La4 Mg3 Sc1 (110) surface (P4/mmm, tetragonal), 13.7 Å thick layer by r²SCAN+D3(BJ)-ATM → calculated E_g 0.00 eV
Au5 Ta1, (10-10) surface slab, thickness ≈ 13 Å, indexed as {11-20} in the underlying hexagonal cell, Hg substituted for the outermost Au by LDA → calculated E_g 0.00 eV
Ba2 H2 Se1 (10-11) surface (P-3m1, trigonal), 13.9 Å thick layer by HSE06 → calculated E_g 2.74 eV
Ga1 Pd1 Rh1 Zn1, (110) surface slab, film thickness ~8 Å by N12-SX → calculated E_g 0.00 eV
TaNiSi (R-3m), (10-11) surface, 13.2 Å film by HSE06 → calculated E_g 0.00 eV
Hf1 S8 V2 Zr1 (C2/m, monoclinic), atomically thin sheet, 1-layer slab by LDA (remark: doubtful: the cells may differ in a second way, such as a distortion that only some of them made, so their differences needn't come from the stated change) → calculated E_g 0.00 eV
O4 Pb1 Zr1 (110) surface (I4_1md, tetragonal), 9.8 Å thick layer by PBEsol → calculated E_g 1.21 eV
F6 Mg1 Mo1 (C2/m, monoclinic), atomically thin sheet, 1-layer slab by HLE16 → calculated E_g 0.28 eV
LiAgSb2O4 (Pm) by HSE06 → calculated E_g 3.19 eV
Ge2 La1 Ru2 (I4/mmm, tetragonal) by PBEsol+DMFT → calculated E_g 0.00 eV
Co1 Fe1 Sn1 Ti1 (110) surface (F-43m, cubic), 6.3 Å thick layer by r²SCAN+rVV10 (remark: doubtful) → calculated E_g 0.00 eV
Cl1 S1 Sc1 (Pmmn, orthorhombic) by r²SCAN+D3(BJ) → calculated E_g 2.39 eV
Au8 Pd2 Y1 (100) surface (C2/m, monoclinic), 21.6 Å thick layer by PBEsol → calculated E_g 0.00 eV
Bi1 In1 S2 (C2/m, monoclinic) by HSE06 → calculated E_g 0.00 eV
β-RbCrCl3 (100) surface, 12.0 Å thick layer by HSE06 (remark: not the ground state) → calculated E_g 3.07 eV
Al1 Rb1 S2 (Ama2, orthorhombic) by HSE06 → calculated E_g 4.22 eV
Al2 Au2 Sc3 Zn2 (Cm, monoclinic) by HSE06 → calculated E_g 0.00 eV
Ag1 C2 Nb4 Sn1 (11-20) surface (P-6m2, hexagonal), 7.9 Å thick layer by HISS → calculated E_g 0.00 eV
Cu7 Rh3 (110) surface (C2/m, monoclinic), 3.5 Å thick layer by PBEsol → calculated E_g 0.00 eV
cotunnite (PbCl2) (Pnma), (110) surface, 5.4 Å film by HSE06 → calculated E_g 4.73 eV; vs measured: bulk PbCl2 (orthorhombic, Pnma): band gap = 4.86 eV (5 K, from n=1 and n=2 excitons, assumed hydrogenic, exciton series)
In5 N4 P1 (R3m, rhombohedral) by HSE06 → calculated E_g 0.00 eV
Ag3 Mg4 Sn1 (R-3m, rhombohedral) by HSEsol → calculated E_g 0.00 eV
CsNaZnS2 (C2/c), (001) surface, 8.2 Å film by HSE06 → calculated E_g 3.00 eV
Ag1 Cu9 (100) surface (C2/m, monoclinic), 8.1 Å thick layer by PBEsol → calculated E_g 0.00 eV
Fe4 Pd3 Pt2 (Imm2, orthorhombic) by HSE06 → calculated E_g 0.00 eV
Al1 P1 S1 Zn1 (11-20) surface (R3m, rhombohedral), 13.4 Å thick layer by HISS → calculated E_g 2.93 eV
As1 Ca1 Zn1 (010) surface (C2/m, monoclinic), 12.6 Å thick layer by HSE06 → calculated E_g 0.94 eV
Mg2 Sc1 Sn3 (010) surface (Cmmm, orthorhombic), 14.3 Å thick layer by HSE06 → calculated E_g 0.00 eV
Ba1 Ca1 Li2 P2 (11-20) surface (P-3m1, trigonal), 4.4 Å thick layer by sX-LDA → calculated E_g 0.85 eV
Cu2 Mg1 Sc1 (10-10) surface (P6_3/mmc, hexagonal), 11.4 Å thick layer by r²SCAN+rVV10 → calculated E_g 0.00 eV
Ir1 Ni1 Sr1 Zn1 (11-20) surface (R3m, rhombohedral), 8.4 Å thick layer by HSEsol → calculated E_g 0.00 eV
ScZrGe4 (Amm2) by mBEEF → calculated E_g 0.00 eV